First-principles data

r²SCAN predicts that defect chalcopyrite ZnGa2Te4 has a volume of 31 Å³ per atom. r2SCAN+DMFT at 600 K with a fixed double counting gives intermetallic Fe4Pt (space group I4/m) a magnetic ions' share of the states at the poorer edge of the gap by DMFT, taken as 0 if there is no gap or a wide band sets it of 0.00 % and a mean lasting moment of the Fe atoms by DMFT of 2.14 μB.